Computed values

1. C26H10F2N4Se2 in P-1, No. 2: r2SCAN+rVV10 Bader partial charge averaged over C sites 0.17 e, Bader partial charge averaged over H sites 0.10 e, Bader partial charge averaged over N sites -1.23 e, Bader partial charge averaged over Se sites 0.45 e, Bader partial charge averaged over F sites -0.68 e
2. ScAcO2S in P4mm, No. 99: r²SCAN Bader partial charge averaged over Sc sites 2.04 e, Bader partial charge averaged over Ac sites 2.18 e, Bader partial charge averaged over O sites -1.41 e, Bader partial charge averaged over S sites -1.40 e
3. ZnPt2Pa in R-3m, No. 166: r²SCAN Bader partial charge averaged over Pa sites 1.93 e, Bader partial charge averaged over Pt sites -1.19 e, Bader partial charge averaged over Zn sites 0.44 e
4. Ca2Cu3Ge5 in Ibam: r²SCAN Bader partial charge averaged over Ca sites 1.41 e, Bader partial charge averaged over Cu sites -0.24 e, Bader partial charge averaged over Ge sites -0.42 e
5. Ni2YB2 in C2/c, No. 15: r²SCAN Bader partial charge averaged over Y sites 1.77 e, Bader partial charge averaged over Ni sites -0.33 e, Bader partial charge averaged over B sites -0.55 e
6. RuMgCsCl6 in P312, No. 149: r2SCAN+rVV10 Bader partial charge averaged over Cs sites 0.90 e, Bader partial charge averaged over Mg sites 1.73 e, Bader partial charge averaged over Ru sites 1.23 e, Bader partial charge averaged over Cl sites -0.64 e
7. HfSnS2 in R-3m: r²SCAN Bader partial charge averaged over Hf sites 2.07 e, Bader partial charge averaged over Sn sites 0.37 e, Bader partial charge averaged over S sites -1.22 e
8. Cs2AgBaBr5 in Cmc21: r2SCAN+rVV10 Bader partial charge averaged over Cs sites 0.84 e, Bader partial charge averaged over Ag sites 0.44 e, Bader partial charge averaged over Ba sites 1.55 e, Bader partial charge averaged over Br sites -0.73 e
9. rhombohedral YOF in R-3m, No. 166: r²SCAN Bader partial charge averaged over Y sites 2.29 e, Bader partial charge averaged over O sites -1.44 e, Bader partial charge averaged over F sites -0.85 e
10. Y5ZrBi6 in C2/m: r2SCAN+rVV10 Bader partial charge averaged over Y sites 1.68 e, Bader partial charge averaged over Zr sites 1.55 e, Bader partial charge averaged over Bi sites -1.66 e
11. CuRhLaSi2 in I-4m2, No. 119: r²SCAN Bader partial charge averaged over La sites 1.55 e, Bader partial charge averaged over Rh sites -1.04 e, Bader partial charge averaged over Cu sites -0.19 e, Bader partial charge averaged over Si sites -0.16 e
12. Y4CuC2S in P-6m2: r²SCAN Bader partial charge averaged over Y sites 1.79 e, Bader partial charge averaged over Cu sites -1.11 e, Bader partial charge averaged over C sites -2.28 e, Bader partial charge averaged over S sites -1.47 e
13. Hf3Sr2O8 in C2/m, No. 12: r²SCAN Bader partial charge averaged over Sr sites 1.65 e, Bader partial charge averaged over Hf sites 2.66 e, Bader partial charge averaged over O sites -1.41 e
14. Bi2Pd4Ca in P42/mnm, No. 136: r²SCAN Bader partial charge averaged over Ca sites 1.41 e, Bader partial charge averaged over Pd sites -0.34 e, Bader partial charge averaged over Bi sites -0.02 e
15. C4H17MnN3O10S in P-1, No. 2: r2SCAN+U+rVV10 Bader partial charge averaged over N sites -1.32 e, Bader partial charge averaged over H sites 0.53 e, Bader partial charge averaged over Mn sites 1.61 e, Bader partial charge averaged over C sites 0.70 e, Bader partial charge averaged over O sites -1.34 e, Bader partial charge averaged over S sites 4.07 e
16. Ca2Au3Ge in Pmm2: r²SCAN Bader partial charge averaged over Ca sites 1.45 e, Bader partial charge averaged over Au sites -0.88 e, Bader partial charge averaged over Ge sites -0.26 e
17. Ga2Ag10Sr in Fmmm, No. 69: r²SCAN Bader partial charge averaged over Sr sites 1.43 e, Bader partial charge averaged over Ag sites -0.17 e, Bader partial charge averaged over Ga sites 0.12 e
18. GaZrPt2 in Cmcm, No. 63: r²SCAN Bader partial charge averaged over Pt sites -1.15 e, Bader partial charge averaged over Zr sites 1.87 e, Bader partial charge averaged over Ga sites 0.43 e
19. In4CuPdSc2 in Amm2, No. 38: r²SCAN Bader partial charge averaged over Sc sites 1.51 e, Bader partial charge averaged over Pd sites -1.27 e, Bader partial charge averaged over Cu sites -0.78 e, Bader partial charge averaged over In sites -0.24 e
20. Cs2Ge3Br8 in C2/m, No. 12: r2SCAN+rVV10 Bader partial charge averaged over Cs sites 0.85 e, Bader partial charge averaged over Ge sites 1.02 e, Bader partial charge averaged over Br sites -0.60 e
21. Mo2Co3Ir3 in Amm2: r²SCAN Bader partial charge averaged over Mo sites 0.97 e, Bader partial charge averaged over Co sites 0.06 e, Bader partial charge averaged over Ir sites -0.71 e
22. MoBe2KF8 in R-3, No. 148: r2SCAN+U Bader partial charge averaged over K sites 0.92 e, Bader partial charge averaged over Be sites 1.78 e, Bader partial charge averaged over Mo sites 2.23 e, Bader partial charge averaged over F sites -0.84 e
23. Pt5PdZr2 in Pbam, No. 55: r²SCAN Bader partial charge averaged over Zr sites 1.95 e, Bader partial charge averaged over Pd sites -0.35 e, Bader partial charge averaged over Pt sites -0.71 e
24. AmCs2O2F4 in C2/m, No. 12: r²SCAN Bader partial charge averaged over Cs sites 0.93 e, Bader partial charge averaged over Am sites 2.71 e, Bader partial charge averaged over O sites -0.76 e, Bader partial charge averaged over F sites -0.76 e
25. MgPd3H in Pm-3m: r²SCAN Bader partial charge averaged over Mg sites 1.61 e, Bader partial charge averaged over Pd sites -0.51 e, Bader partial charge averaged over H sites -0.09 e
26. WRb3H7 in Fmm2, No. 42: r²SCAN Bader partial charge averaged over Rb sites 0.81 e, Bader partial charge averaged over W sites 1.45 e, Bader partial charge averaged over H sites -0.55 e
27. RuY3Sr in P63/mmc, No. 194: r²SCAN Bader partial charge averaged over Sr sites 1.01 e, Bader partial charge averaged over Y sites 0.58 e, Bader partial charge averaged over Ru sites -2.73 e
28. SnHfSrBaO6 in F-43m, No. 216: r²SCAN Bader partial charge averaged over Ba sites 1.58 e, Bader partial charge averaged over Sr sites 1.65 e, Bader partial charge averaged over Hf sites 2.68 e, Bader partial charge averaged over Sn sites 2.59 e, Bader partial charge averaged over O sites -1.42 e
29. Pa3NaRb4Te8 in R-3m, No. 166: r2SCAN+rVV10 Bader partial charge averaged over Rb sites 0.78 e, Bader partial charge averaged over Na sites 0.85 e, Bader partial charge averaged over Pa sites 1.89 e, Bader partial charge averaged over Te sites -1.20 e
30. Rb2LiAgF6 in Fm-3m: r²SCAN Bader partial charge averaged over Rb sites 0.91 e, Bader partial charge averaged over Li sites 0.93 e, Bader partial charge averaged over Ag sites 1.55 e, Bader partial charge averaged over F sites -0.71 e
31. Pd3BaSi2 in C2/m, No. 12: r²SCAN Bader partial charge averaged over Ba sites 1.23 e, Bader partial charge averaged over Pd sites -0.60 e, Bader partial charge averaged over Si sites 0.28 e
32. AlSc5Sb2 in I4/mcm, No. 140: r²SCAN Bader partial charge averaged over Sc sites 1.24 e, Bader partial charge averaged over Al sites -1.88 e, Bader partial charge averaged over Sb sites -2.15 e